| compound | space group | case | functional | remark | result |
|---|---|---|---|---|---|
| zinc indium gallium oxide (ZnInGaO4) | R3m, rhombohedral | Pb on the In site, Δμ_i = 0 for all elements, relative to the elemental phases | DFT-HSE06 | not checked against measurements | formation energy for E_F in the middle of the band gap 1.69 eV; defect charge state q (E_F at midgap) 1 e; E_form at the VBM (q = +1) 0.17 eV; E_form at the VBM (q = -1) 5.52 eV |
| rhombohedral YOF | - | interstitial Ta, Δμ_i = 0 for all elements, relative to the elemental phases | DFT-HSE06 | a lower state may be missing; a hybrid suits this metal reservoir poorly; not checked against measurements | formation energy for E_F in the middle of the band gap 4.00 eV; defect charge state q (E_F at midgap) 3 e; E_form at the VBM (q = +3) -5.95 eV; E_form at the VBM (q = +2) -2.27 eV; E_form at the VBM (q = +1) 1.78 eV |
| yttrium aluminum nitride (YAl3N4) | Cm, monoclinic | Hf on the Al site, alloy with ordered site occupancy, 2a crystallographic site with 4 adjacent nitrogen atoms, 1.95 Å away on average, μ_i set to the energy per atom of each pure element | DFT-HSE06 | a hybrid suits this metal reservoir poorly; not checked against measurements | formation energy for E_F in the middle of the band gap -1.17 eV; defect charge state q (E_F at midgap) 1 e; E_form at the VBM (q = +1) -3.04 eV; E_form at the VBM (q = 0) 0.62 eV |
| 4H-SiC | P63mc, hexagonal | interstitial Ru, Δμ_i = 0 for all elements, relative to the elemental phases | r2SCAN with HSE06 band edges | a lower state may be missing; not checked against measurements | formation energy for E_F in the middle of the band gap 7.22 eV; defect charge state q (E_F at midgap) 2 e |